Calculated properties

gaseous SnCl2(OEt), name: dichloro(ethoxo)tin by r²SCAN-D4//ωB97X-D3(BJ) (remark: not checked against measurements; the ion is at best metastable) => AIE 8.28 eV
surface reaction Mo(C2H5)Cl3(ads) + H(ads) → MoCl3(ads) + C2H6(ads) on Mo(110) by harmonic transition-state theory on optB88-vdW//rev-vdW-DF2 (remark: the same calculation in rev-vdW-DF2 missed its lab check on barriers; a bond is so stretched that an adsorbate may be little more than its pieces; further bonds break past the saddle) => log10 k_fwd (s⁻¹ per site, unit coverages) at 200 °C 2.6, log10 k_fwd (s⁻¹ per site, unit coverages) at 300 °C 4.6, log10 k_fwd (s⁻¹ per site, unit coverages) at 400 °C 6.0
NbSi2 in P6222, Nb on Si's site by RPBE + dilute-defect thermodynamics with r²SCAN vibrations (remark: not checked against measurements) => base-10 logarithm of the equilibrium number of defects per lattice site at 400 °C in the stoichiometric compound -22.5, lg cd at thermal equilibrium, 400 °C, +0.2 at.% Nb off stoichiometry, cd per lattice site -2.7, lg cd at thermal equilibrium, 400 °C, +0.2 at.% Si off stoichiometry, cd per lattice site -41.2
bare α-Al2O3(0001), Cl atom (in Cl2Hf; bonded to Hf, and to Al of the surface; one of 2 alike) of the adsorbed product of the step HfCl3* → HfCl2* + Cl* (earlier: HfCl4 dissociates at its bond to Cl), coverage 0.73 per nm² by PBEsol ΔSCF on r²SCAN+rVV10 geometries (remark: its lab check passed, but had no case like this; the product may have lower forms) => Cl 2p3/2 binding energy (referenced to the vacuum level of the adsorbate-free surface, calibrated to one measured line) 205.14 eV
unsupported (010) thin film of β-phase (C2/m) Ga2O3 with a thickness of 9 cation layers, indexed on a 12.2 × 3.0 × 5.8 Å cell, bare by r²SCAN on r²SCAN+rVV10 geometries (remark: not checked against measurements) => E_surf (mean of both faces) 1.6 J m-2, energy relative to the bulk β (C2/m) phase 391.5 meV per cation, size of the vacuum-level shift from one face to the other 0.00 eV
shorted metal-ferroelectric-metal structure of Pca2_1 Hf0.5Zr0.5O2(001) with Ti-terminated TiN(111) as top and bottom electrodes, 10 cation planes thick, ordered alloy, rock-salt TiN strained to fit the film, abrupt single-domain model, polarization counted from cubic fluorite by LDA on r²SCAN+rVV10 geometries (remark: not checked against measurements; the film became distorted at an interface) => out-of-plane electric field E_film (negative if opposed to the polarization P) -1.1 MV/cm
TaIr in Pmma, r2SCAN structure, axes b < c < a by r²SCAN + spin-orbit coupling + Boltzmann transport with a constant mean free path (remark: not checked against measurements) => orbital MR (B ⊥ I, Bλ = 100 T nm, three-axis average) 3.2 %, orbital MR (B ⊥ I, Bλ = 1000 T nm, three-axis average) 66 %, longitudinal orbital MR (three-axis average, field × mean free path = 100 T nm) 0.39 %, longitudinal orbital MR (three-axis average, field × mean free path = 1000 T nm) 6.3 %
m-HfO2, nitrogen-aluminum pair (N_O–Al_Hf), charge +1, spin 1/2, on the O site with 3 Hf at a mean 2.08 Å, about C1 symmetry, nucleus: O with 1 Al at 1.87 Å and 2 Hf at 2.07 to 2.10 Å, 2.47 Å from the atom with the most spin by r²SCAN on HSE06 geometries (remark: this charge is never the stable one; in a test radical the isotropic part was over 25% off the all-electron value) => ¹⁷O Fermi contact term -22.3 MHz, ¹⁷O axial hyperfine parameter b with A∥ = a + 2b -5.77 MHz